Computed values

* hexagonal Ag5Al (P-62m), (10-10) surface, film thickness 17.1 Å: WC work function Φ 4.28 eV
* SrCaPt (F-43m), neutral Pt vacancy, 48-atom cell, from the pure elements: SCAN+rVV10 (remark: doubtful: it includes the strain energy of another functional's geometry) ΔEf 2.68 eV